DFT results

free-standing ZrO2 slab (parent phase: non-polar orthorhombic Pbcn, orientation: (001), cation layers: 5), indexed on a 5.0 × 5.6 × 5.2 Å cell, bare by HSE06 on r2SCAN+rVV10 geometries (remark: not checked against measurements; the Pbcn crystal isn't quite a minimum) => surface energy (mean of both faces) 1.63 J/m², energy relative to the bulk monoclinic (P21/c) phase 687.0 meV per cation, magnitude of the difference between its faces' vacuum levels 1.23 eV
water attack on cluster-modeled SiCN (Si(CH3)3-NHSiH3) with Si-N bond rupture in aqueous solution, 3 further explicit waters, in pure water, direct path with no adduct by r2SCAN-D4/SMD//B3LYP-D4 (remark: this method missed its lab check) => Gibbs energy of the reactant complex relative to the separated reactants (25 °C) 16.2 kJ/mol, Gibbs energy of the transition state relative to the separated reactants (Si-O forms, Si-N breaks and H transfer, 25 °C) 115.9 kJ/mol, Gibbs energy of the product complex relative to the separated reactants (25 °C) -17.2 kJ/mol